DFT results

ωB97M-V/SMD//B3LYP-D4 with no outer waters predicts that the aqueous conversion of [Hf(C6H4O2)(H2O)6]²⁺ (dodecahedral, singlet, ligand bound by 2 phenolic O) to [Hf(C6H5O2)(OH)(H2O)5]²⁺ (dodecahedral, singlet, ligand bound by 1 phenolic O and 1 phenolic OH, protonated at coordinated phenolic O) (balanced by liquid water; ligand, in any protonation state: catecholate) (remark: not checked against measurements) has a standard-state Gibbs free energy change (25 °C) of 9.6 kJ mol⁻¹.
harmonic transition-state theory on rev-vdW-DF2 gives the elementary step Ru(CH3CH(CH2)CH3)Cl(CO)3* + H* → RuCl(CO)3* + CH3CH(CH3)CH3* over RuAl(110) with mixed Al/Ru termination (remark: this method missed its lab check on barriers; a ligand is bound by another atom than usual; a much lower path may exist) a base-10 logarithm of the per-site forward rate constant in s⁻¹ at 200 °C and unit coverages of -3.2, a base-10 logarithm of the per-site forward rate constant in s⁻¹ at 300 °C and unit coverages of -0.1 and a base-10 logarithm of the per-site forward rate constant in s⁻¹ at 400 °C and unit coverages of 2.0.